Computed values

| Crystal | Symmetry | Case | Theory | Calculated smallest direct gap [eV] |
|---|---|---|---|---|
| Ba2HgB2O6 | R-3m | at 12 GPa | r2SCAN | 2.448 |